harmonic transition-state theory on RPBE//rev-vdW-DF2 predicts that the elementary step HCOOH* + * → HCOO* + H* on Ru(0001) has a log10 k_fwd (s⁻¹) at 200 °C of 10.9, a log10 k_fwd (s⁻¹) at 300 °C of 11.4, a log10 k_fwd (s⁻¹) at 400 °C of 11.7, a log10 of the reverse rate coefficient in s⁻¹ per surface site at 300 °C, for unit coverages of the reacting species of 3.8 and a log10 of the reactive sticking coefficient at 300 °C of -3.8.
harmonic transition-state theory on rev-vdW-DF2 predicts that the reaction SiH4* → SiH3* + H* on Rh(111) precovered with 9.9 Si per nm² (1.01 nm² cell) (remark: this method missed its lab check on clean surfaces' barriers) has a log10 k_fwd (s⁻¹) at 200 °C of 8.7, a log10 k_fwd (s⁻¹) at 300 °C of 9.2, a log10 k_fwd (s⁻¹) at 400 °C of 9.5, a log10 of the reverse rate coefficient in s⁻¹ per surface site at 300 °C, for unit coverages of the reacting species of 1.6 and a log10 of the reactive sticking coefficient at 300 °C of -2.6.
harmonic transition-state theory on rev-vdW-DF2 gives the surface dissociation step CH3CHCHC(CH3)O* + * → CH3CCHC(CH3)O* + H* on Al/Rh-terminated RhAl(110) (remark: this method missed its lab check on barriers) a log10 k_fwd (s⁻¹) at 200 °C of 5.9, a log10 k_fwd (s⁻¹) at 300 °C of 7.3, a log10 k_fwd (s⁻¹) at 400 °C of 8.2, a log10 of the reverse rate coefficient in s⁻¹ per surface site at 300 °C, for unit coverages of the reacting species of 8.0 and a log10 of the reactive sticking coefficient at 300 °C of 0.0.
harmonic transition-state theory on RPBE//rev-vdW-DF2 gives cleavage of chlorine from surface-bound WCl5, with WCl4 and Cl both staying adsorbed, on tetragonal WSi2(112) terminated by silicon (remark: a reactant or product has no intact minimum; further bonds break past the saddle) a log10 k_fwd (s⁻¹) at 200 °C of 13.0, a log10 k_fwd (s⁻¹) at 300 °C of 13.1, a log10 k_fwd (s⁻¹) at 400 °C of 13.1 and a log10 of the reactive sticking coefficient at 300 °C of 0.0.
harmonic transition-state theory on r2SCAN+rVV10//rev-vdW-DF2 predicts that the reaction CH3N(C)CHCN(CH2)CH3* + O* → CH3N(C)CHCN(CH)CH3* + OH* on Co(0001) (remark: the same calculation in rev-vdW-DF2 missed its lab check on barriers; its magnetic state may differ from rev-vdW-DF2's) has a 200 °C forward rate constant per site at unit coverages, log10(k/s⁻¹) of 3.8, a 300 °C forward rate constant per site at unit coverages, log10(k/s⁻¹) of 5.4 and a 400 °C forward rate constant per site at unit coverages, log10(k/s⁻¹) of 6.6.
harmonic transition-state theory on r2SCAN+rVV10//rev-vdW-DF2 gives breakdown of CNH already adsorbed on Al/Ni-terminated NiAl(110) into NH* and adsorbed C (remark: the same calculation in rev-vdW-DF2 missed its lab check on barriers) a log10 k_fwd (s⁻¹) at 200 °C of 2.4, a log10 k_fwd (s⁻¹) at 300 °C of 4.2, a log10 k_fwd (s⁻¹) at 400 °C of 5.5 and a log10 of the reverse rate coefficient in s⁻¹ per surface site at 300 °C, for unit coverages of the reacting species of 0.7.
harmonic transition-state theory on optB88-vdW//rev-vdW-DF2 gives the reaction H2O* + Cl* → HCl* + OH* on Mo/Si-terminated tetragonal MoSi2(110) (remark: the same calculation in rev-vdW-DF2 missed its lab check on barriers) a 200 °C forward rate constant per site at unit coverages, log10(k/s⁻¹) of 3.1, a 300 °C forward rate constant per site at unit coverages, log10(k/s⁻¹) of 4.6, a 400 °C forward rate constant per site at unit coverages, log10(k/s⁻¹) of 5.7 and a log10 of the reverse rate coefficient in s⁻¹ per surface site at 300 °C, for unit coverages of the reacting species of 11.7.
harmonic transition-state theory on optB88-vdW//rev-vdW-DF2 gives the reaction cyclo[C(CF3)CHC(CF3)OSiHO]* → SiHOC(CF3)(CHC(CF3)(O))* on Cu(111) (remark: the same calculation in rev-vdW-DF2 missed its lab check on barriers) a log10 k_fwd (s⁻¹) at 200 °C of 2.0, a log10 k_fwd (s⁻¹) at 300 °C of 3.9, a log10 k_fwd (s⁻¹) at 400 °C of 5.3 and a 300 °C reverse rate constant, log10(k/s⁻¹) of 12.3.
harmonic transition-state theory on rev-vdW-DF2 gives the reaction H2O* → OH* + H* on Si-terminated CoSi2(111) precovered with 5.4 SiCl per nm² (1.12 nm² cell) (remark: this method missed its lab check on clean surfaces' barriers) a log10 k_fwd (s⁻¹) at 200 °C of 10.3, a log10 k_fwd (s⁻¹) at 300 °C of 10.7, a log10 k_fwd (s⁻¹) at 400 °C of 11.1 and a log10 of the reverse rate coefficient in s⁻¹ per surface site at 300 °C, for unit coverages of the reacting species of 5.5.
harmonic transition-state theory on RPBE//rev-vdW-DF2 gives the reaction Ni(Me-amd)* → Ni(CH3NC(CH3)NCH2)* + H* on Ni(111) (Me-amd: N,N'-dimethylacetamidinate) a log10 k_fwd (s⁻¹) at 200 °C of 9.6, a log10 k_fwd (s⁻¹) at 300 °C of 10.2, a log10 k_fwd (s⁻¹) at 400 °C of 10.7 and a log10 of the reverse rate coefficient in s⁻¹ per surface site at 300 °C, for unit coverages of the reacting species of 6.3.
harmonic transition-state theory on optB88-vdW//rev-vdW-DF2 gives SiBr2Cl_ads → SiBr2_ads + Cl_ads on silicon-terminated TiSi2(111) with the C54 structure (remark: the same calculation in rev-vdW-DF2 missed its lab check on barriers) a log10 k_fwd (s⁻¹) at 200 °C of 10.4, a log10 k_fwd (s⁻¹) at 300 °C of 10.8, a log10 k_fwd (s⁻¹) at 400 °C of 11.1 and a log10 of the reverse rate coefficient in s⁻¹ per surface site at 300 °C, for unit coverages of the reacting species of 11.6.
harmonic transition-state theory on optB88-vdW//rev-vdW-DF2 predicts that the dissociation step MoO2(NH2)(ad) → MoO2(ad) + NH2(ad) on β-Mo2N(001) with mixed Mo/N termination (remark: the same calculation in rev-vdW-DF2 missed its lab check on barriers) has a log10 k_fwd (s⁻¹) at 200 °C of 6.6, a log10 k_fwd (s⁻¹) at 300 °C of 7.8, a log10 k_fwd (s⁻¹) at 400 °C of 8.6 and a log10 of the reverse rate coefficient in s⁻¹ per surface site at 300 °C, for unit coverages of the reacting species of 7.6.
harmonic transition-state theory on optB88-vdW//rev-vdW-DF2 gives bond scission in adsorbed SiHOC(CH3)(CHC(CH3)(O)) yielding the adsorbates SiOC(CH3)(CHC(CH3)(O)) and H on the Si-terminated (011) facet of PtSi (cell edges b < a < c) (remark: the same calculation in rev-vdW-DF2 missed its lab check on barriers) a log10 k_fwd (s⁻¹) at 200 °C of 7.9, a log10 k_fwd (s⁻¹) at 300 °C of 8.9, a log10 k_fwd (s⁻¹) at 400 °C of 9.6 and a log10 of the reverse rate coefficient in s⁻¹ per surface site at 300 °C, for unit coverages of the reacting species of 7.5.
harmonic transition-state theory on RPBE//rev-vdW-DF2 predicts that the surface reaction SiHOCH(CH2N(CH3)2)(CH3)(ads) → SiOCH(CH2N(CH3)2)(CH3)(ads) + H(ads) on NiSi(111) (Ni/Si termination) (remark: the surface itself rearranges; the saddle has no imaginary mode on a rigid slab) has a log10 k_fwd (s⁻¹) at 200 °C of 13.0, a log10 k_fwd (s⁻¹) at 300 °C of 13.1 and a log10 k_fwd (s⁻¹) at 400 °C of 13.1.
harmonic transition-state theory on optB88-vdW//rev-vdW-DF2 predicts that the Co(PF3)4* fragmentation step giving Co(PF3)3* + PF3* on a CoSi(100) slab with an Co/Si mixed termination (remark: the same calculation in rev-vdW-DF2 missed its lab check on barriers; the path may rise further; only an estimate, as no saddle converged) has a log10 k_fwd (s⁻¹) at 200 °C of 8.1, a log10 k_fwd (s⁻¹) at 300 °C of 8.7, a log10 k_fwd (s⁻¹) at 400 °C of 9.0 and a log10 of the reverse rate coefficient in s⁻¹ per surface site at 300 °C, for unit coverages of the reacting species of -11.0.
harmonic transition-state theory on r2SCAN+rVV10//rev-vdW-DF2 gives the reaction cyclo[CCCH2CH2CCHCH2CH]* → cyclo[CCCH2CH2CCCH2CH]* + H* on Ir(111) (remark: the same calculation in rev-vdW-DF2 missed its lab check on barriers) a log10 k_fwd (s⁻¹) at 200 °C of 7.6, a log10 k_fwd (s⁻¹) at 300 °C of 8.6, a log10 k_fwd (s⁻¹) at 400 °C of 9.3 and a log10 of the reverse rate coefficient in s⁻¹ per surface site at 300 °C, for unit coverages of the reacting species of 5.8.
harmonic transition-state theory on optB88-vdW//rev-vdW-DF2 predicts that the surface reaction Ru(cyclo[CH2CHCHCHCHCH])(ads) → Ru(ads) + cyclo[CH2CHCHCHCHCH](ads) on RuAl(100) (Al termination) (remark: the same calculation in rev-vdW-DF2 missed its lab check on barriers; DFT didn't follow the whole path) has a log10 k_fwd (s⁻¹) at 200 °C of -9.8, a log10 k_fwd (s⁻¹) at 300 °C of -6.2, a log10 k_fwd (s⁻¹) at 400 °C of -3.6 and a log10 of the reverse rate coefficient in s⁻¹ per surface site at 300 °C, for unit coverages of the reacting species of -0.4.
harmonic transition-state theory on RPBE//rev-vdW-DF2 gives the reaction W((CH3)3CN)2(CH3NCH2)(N(CH3)2)* → W((CH3)3CN)2(N(CH3)2)* + CH3NCH2* on W(110) (remark: the barrier may be too low, as DFT didn't follow the whole path; an earlier saddle may be higher) a log10 k_fwd (s⁻¹) at 200 °C of 11.7, a log10 k_fwd (s⁻¹) at 300 °C of 12.0, a log10 k_fwd (s⁻¹) at 400 °C of 12.2 and a log10 of the reverse rate coefficient in s⁻¹ per surface site at 300 °C, for unit coverages of the reacting species of 0.4.
harmonic transition-state theory on RPBE//rev-vdW-DF2 predicts that the elementary step BHF* + * → BF* + H* on Mo(321) has a log10 k_fwd (s⁻¹) at 200 °C of 12.4, a log10 k_fwd (s⁻¹) at 300 °C of 12.5, a log10 k_fwd (s⁻¹) at 400 °C of 12.6 and a log10 of the reverse rate coefficient in s⁻¹ per surface site at 300 °C, for unit coverages of the reacting species of 7.7.
harmonic transition-state theory on r2SCAN+rVV10//rev-vdW-DF2 gives decomposition of surface-bound RuCl(CO)3 to Ru(CO)3* and Cl* on Ru/Si-terminated CsCl-type RuSi (110) (remark: the same calculation in rev-vdW-DF2 missed its lab check on barriers) a log10 k_fwd (s⁻¹) at 200 °C of 6.6, a log10 k_fwd (s⁻¹) at 300 °C of 7.8, a log10 k_fwd (s⁻¹) at 400 °C of 8.7 and a log10 of the reverse rate coefficient in s⁻¹ per surface site at 300 °C, for unit coverages of the reacting species of 7.8.
harmonic transition-state theory on r2SCAN+rVV10//rev-vdW-DF2 gives the Sc(CH3)Br2* fragmentation step giving ScBr2* + CH3* on an Al3Sc(111) slab with an Al/Sc mixed termination (remark: the same calculation in rev-vdW-DF2 missed its lab check on barriers) a log10 k_fwd (s⁻¹) at 200 °C of 6.4, a log10 k_fwd (s⁻¹) at 300 °C of 7.5, a log10 k_fwd (s⁻¹) at 400 °C of 8.3 and a log10 of the reverse rate coefficient in s⁻¹ per surface site at 300 °C, for unit coverages of the reacting species of 8.8.
harmonic transition-state theory on RPBE//rev-vdW-DF2 gives the elementary step CH3CC* + * → CH2CC* + H* on θ-CuAl2(001) with Al termination (remark: the surface itself rearranges) a log10 k_fwd (s⁻¹) at 200 °C of 3.1, a log10 k_fwd (s⁻¹) at 300 °C of 4.9, a log10 k_fwd (s⁻¹) at 400 °C of 6.2 and a log10 of the reverse rate coefficient in s⁻¹ per surface site at 300 °C, for unit coverages of the reacting species of 5.6.
harmonic transition-state theory on optB88-vdW//rev-vdW-DF2 gives the reaction Ta(NH2)Cl* → Ta(NH)Cl* + H* on N-terminated ε-TaN(10-11) (remark: the same calculation in rev-vdW-DF2 missed its lab check on barriers) a log10 k_fwd (s⁻¹) at 200 °C of 5.3, a log10 k_fwd (s⁻¹) at 300 °C of 6.6, a log10 k_fwd (s⁻¹) at 400 °C of 7.6 and a log10 of the reverse rate coefficient in s⁻¹ per surface site at 300 °C, for unit coverages of the reacting species of -3.4.
harmonic transition-state theory on RPBE//rev-vdW-DF2 predicts that the Ti(HF)NF3* fragmentation step giving TiNF3* + HF* on a TiN(100) slab with an N/Ti mixed termination (remark: freeing the products takes more than this barrier; a reactant or product has no intact minimum) has a log10 k_fwd (s⁻¹) at 200 °C of 10.5, a log10 k_fwd (s⁻¹) at 300 °C of 11.0 and a log10 k_fwd (s⁻¹) at 400 °C of 11.3.